When [Pt(C3H4N2)(OH)(H2O)2]+ in aqueous media (square planar, singlet, ligand bound by 1 ring N, protonated at ring N; ligand, in any protonation state: pyrazole) is calculated with B3LYP-D4/C-PCM with 12 explicit outer waters, the mean bond length from Pt to the ligand's ring N is 1.993 Å, the mean bond length from Pt to hydroxide is 2.007 Å, the mean bond length from Pt to water is 2.079 Å, the number of hydrogen bonds donated to the outer waters is 5 and the number of hydrogen bonds accepted from the outer waters is 2.